Computed values

At the r2SCAN meta-GGA level, In₂Ra₃O₆ in I4/mmm shows a n(In 5s) per atom summed over filled states of 0.6, a centre of gravity of the occupied In 5s states with respect to the top of the valence band of -4.81 eV, a n(In 5p) per atom summed over filled states of 0.8, a centre of gravity of the occupied In 5p states with respect to the top of the valence band of -2.80 eV, a n(O 2p) per atom summed over filled states of 5.2 and a centre of gravity of the occupied O 2p states with respect to the top of the valence band of -1.35 eV.
At the r2SCAN meta-GGA level, IrPaLi in P4/nmm shows a n(Pa 6d) per atom summed over filled states of 3.2, a barycentre of the filled part of the Pa 6d band referenced to the Fermi energy of -2.99 eV, a n(Pa 5f) per atom summed over filled states of 1.6, a barycentre of the filled part of the Pa 5f band referenced to the Fermi energy of -1.94 eV, a n(Ir 5d) per atom summed over filled states of 7.7 and a barycentre of the filled part of the Ir 5d band referenced to the Fermi energy of -3.49 eV.